{"compound": "free-standing (-101) slab of monoclinic (P21/c) Hf0.5Zr0.5O2 with 8 cation layers", "system": "cations ordered in alternating Hf and Zr planes, 5 H2O per surface, in-plane cell area 35 Å²", "method": "r²SCAN+rVV10", "remark": "not checked against measurements", "cation interlayer relaxation Δd_1,2 vs. bulk (counted from the surface inward, top and bottom averaged) [%]": -4.8, "cation interlayer relaxation Δd_2,3 vs. bulk (counted from the surface inward, top and bottom averaged) [%]": 2.6, "cation interlayer relaxation Δd_3,4 vs. bulk (counted from the surface inward, top and bottom averaged) [%]": 0.3, "cation interlayer relaxation Δd_4,5 vs. bulk (counted from the surface inward, top and bottom averaged) [%]": -0.3}